DFT results

LuInOSe2 [No. 129], same cell size and shape as LaInOSe2 by PBEsol (remark: without LO-TO splitting) → ω_max(Γ) 428 cm⁻¹